crystal  space group  case  functional  remark  result
In$_5$Ga$_2$Sb$_7$  R3m  -  DFT-PBEsol  -  compression modulus 44 GPa
ordered TiP$_{0.5}$Sb$_{0.5}$  P6$_3$/mmc  -  PET-MAD-S 1.6 (machine-learned potential)  -  E$_f$ -1.0 eV per atom
Sr$_2$Fe$_2$BiAsN  Cm  -  DFT-HSE06  doubtful: it includes the strain energy of another functional's geometry  E$_f$ -0.6 eV per atom
La$_2$Au$_3$Al$_4$Ge  P$\bar{4}$m2  uniaxially strained by -3% along [100]  DFT-HSE06  -  density of states N(E) averaged over approximately E$_F$ ± 0.2 eV 0.306 states/eV per atom; E$_{strained}$ − E$_{unstrained}$ 6.082 meV atom⁻¹; σ$_{uniaxial}$ (tensile > 0) -3.387 GPa
Cr$_8$Co  I4/mmm  uniaxially strained by -1.2% along [100]  DFT-r2SCAN  -  density of states N(E) averaged over approximately E$_F$ ± 0.2 eV 0.789 states/eV per atom; DOS spin polarization near E$_F$ 18.39 %; largest local magnetic moment (spin contribution) 1.712 μ_B
HfTi2VN4  Cm  -  MACE-MPA-0 (machine-learned potential)  -  Debye temperature from elastic constants 624.6 K
Hf$_5$S$_4$  I4/m  -  DFT-HSE06  -  volume per atom 20 Å^3/atom
Ni2ZnSn4  R-3m  -  DFT-r2SCAN  -  density of states N(E) averaged over approximately E$_F$ ± 0.2 eV 0.365 states/eV per atom